Simulation summary

compound, symmetry, case, method, remark, result
Bi4Sb2Se3, P-3m1, -, DSH, -, computed smallest direct gap 0.723 eV
CaPdCuZn, R3m, -, WC, -, formation energy -0.39 eV per atom
AgCuF6, P312, -, GGA-PBEsol, -, lowest optical phonon at the zone centre (negative if imaginary) 132.5 cm⁻¹
Ga3Al2As3P2, Cm, +0.75% shear strain between [001] and [010], HSE06 hybrid DFT, without LO-TO splitting, highest zone-center phonon frequency 435 cm⁻¹
TaMoRuPt, Pmmm, -, DFT-LDA, -, density of states within about 0.2 eV of the Fermi level 0.716 states/eV per atom; mean Fermi velocity 5.830 10⁵ m/s
ZnAsSe2S, P-1, -, MACE-MPA-0+D3(BJ) (machine-learned potential), -, shear modulus (Hill average) 16.38 GPa; Young's modulus (Hill average) 42.83 GPa; Poisson's ratio (Hill average) 0.307
ordered In0.2Ga0.8Sb, R3m, at 6 GPa, vdW-DF2, -, volume 30.1 Å³ per atom
AlLaSn, P4/nmm, -, rSCAN, -, density of states within about 0.2 eV of the Fermi level 0.626 states/eV per atom
LiAgO, F-43m, -, rSCAN, -, formation energy -0.71 eV per atom
CsNaLiTaS4, I-4, -, PET-MAD-S 1.6 (machine-learned potential), -, formation energy -1.43 eV per atom
MgAgGaTe3, Cm, -, r2SCAN meta-GGA, without LO-TO splitting, highest zone-center phonon frequency 262 cm⁻¹
PdAu2In, P4/mmm, -, HSE06 hybrid DFT, -, computed band gap 0.00 eV
CdZrZn2, P4/mmm, -, SOGGA, -, density of states within about 0.2 eV of the Fermi level 0.447 states/eV per atom; mean Fermi velocity 6.211 10⁵ m/s
Ba2TaSnO6, P4/mmm, +0.75% uniaxial strain along [110], r2SCAN meta-GGA, -, lowest optical phonon at the zone centre (negative if imaginary) 53.34 cm⁻¹
Cs2HOCl, P21/m, -, r²SCAN+D3(BJ)-ATM, doubtful, hole mass (harmonic mean over directions) 4.040 m_e
PtAu4, I4/m, +1.5% biaxial strain in the (100) plane, DFT-LDA, -, lowest optical phonon at the zone centre (negative if imaginary) 94.41 cm⁻¹
V2CuC, R-3m, -, DFT-LDA, -, density of states within about 0.2 eV of the Fermi level 0.761 states/eV per atom; mean Fermi velocity 2.775 10⁵ m/s
β-V2N, P-31m, -, HSE06 hybrid DFT, -, computed band gap 0.00 eV
ordered PtTeSe0.5S0.5, Pm, -, AM05, -, density of states within about 0.2 eV of the Fermi level 0.326 states/eV per atom
InGa3N3Sb, Pm, -, r2SCAN meta-GGA, -, mean distance from the N site to its 4 nearest neighbours 2.100 Å
Sc3TaO, Pm-3m, -, N12-SX, -, density of states within about 0.2 eV of the Fermi level 0.974 states/eV per atom
In2GaP2As, I-4m2, +3% biaxial strain in the (001) plane, PET-MAD-S 1.6+D3(BJ) (machine-learned potential), -, mean lattice thermal conductivity at 300 K 20.63 W/(m K); lattice thermal conductivity across the c axis at 300 K 23.26 W/(m K); mean lattice thermal conductivity at 300 K with a single isotope of each element 20.75 W/(m K)
Al2B2N2SbAs, Cm, on the lattice of Ga2B2N2SbAs, optB88-vdW, -, density of states within about 0.2 eV of the Fermi level 0.046 states/eV per atom
KMgCuS2, P2/c, at 1.5 GPa, PET-OMAD-S (machine-learned potential), -, volume 21.6 Å³ per atom